Simulation summary

BaLuTe2Br (P4/mmm) was studied in WC, where its calculated band gap equals 0.75 eV.
RuNiCu5Al (Pmm2) (at 8 GPa) was studied in r2SCAN, where its volume equals 11.5 Å³ per atom.
Within HSE06+D3, γ-glycine (C2H5NO2) (P31) (at 2 GPa) is found to have a mean electron effective mass of 2.08 electron masses.
Within PBEsol, BaBiCuS3 (Cmcm) (remark: doubtful) is found to have a hole mass (harmonic mean over directions) of 2.426 m_e.